Calculated properties

* GaSe [C2/m], (001)-oriented surface: r²SCAN+rVV10 surface energy 0.15 J/m2
* CdGe$_{5}$Mo$_{2}$O$_{12}$ [P312]: r²SCAN+U mean atomic volume 13.7 Å³ per atom
* Mn$_{2}$Pd [Cmmm]: r2SCAN meta-GGA stabilisation of the most favourable collinear or non-collinear magnetic structure with respect to FM 159 meV per magnetic atom
* BaTi2Se5 [P21/m]: r²SCAN+rVV10 E$_{form}$ -1.59 eV/atom
* B$_{4}$CdTi$_{3}$ [P$\bar{6}$m2]: r2SCAN meta-GGA density 5.54 g/cc, decomposition energy (negative if stable) 32 meV per atom, energy of cohesion 5.82 eV/atom, electronic density of states at the Fermi level N(E$_{F}$) 0.26 per eV per atom
* B$_{2}$Ir$_{11}$RhSc$_{2}$Sn$_{2}$ [P4/mmm], (102)-oriented surface: r2SCAN meta-GGA surface energy 2.26 J/m2
* BiO$_{4}$V [C2/c]: G₀W₀@r²SCAN (with r²SCAN's spin-orbit coupling added) calculated minimum direct band gap (G0W0+SOC) 3.21 eV, calculated E$_{g}$,dir − E$_{g}$ (G0W0+SOC) 0.00 eV
* MnMo [Fd$\bar{3}$m], (211)-oriented surface: r2SCAN meta-GGA work function 4.02 eV